compound  symmetry  system  theory  remark  defect formation energy with EF halfway between the VBM and CBM [eV]
SrAs  P-62m  P on As's site, site 2e at 0 0 0.3, in the growth that favours it most  r²SCAN+rVV10 with HSE06 band edges  -  0.07
ordered In0.75Al0.25Sb  P-43m  Sb-on-In antisite, in the growth that favours it most  r²SCAN+rVV10 with HSE06 band edges  further charges may be stable  1.29
HgLiCsTe2  I-4m2  missing Cs atom, in the growth that favours it most  r²SCAN+rVV10 with HSE06 band edges  -  0.51
Cd2HgSe3  Cc  N substituting for Se, site 4a at 0.37 0.25 0.63, in the growth that favours it most  r²SCAN+rVV10 with HSE06 band edges  -  3.93